* interstitial O near the interface of SiO2 on 4H-SiC(1-100), 0.0 Å into the 4H-SiC from interface 2, bonded to 2 Si at charge +1, bonded to 2 Si at charge -2: HISS (remark: one site in one model; the defect moves or rebonds away from this site; the same calculation in HSE06 missed its lab check) defect level (0/-2) above E_V of 4H-SiC 3.13 eV